Calculated properties

Mg4SbSn (P4/mmm) by GGA-PBEsol (remark: doubtful) -> N(E) within ~0.4 eV of EF 0.381 states/eV per atom
hexagonal Laves phase V2Zr, Mo_V (site 2 of 2), site fraction 1/24 by SOGGA (remark: doubtful: it includes the strain energy of another functional's geometry) -> substitution energy E_sub -0.48 eV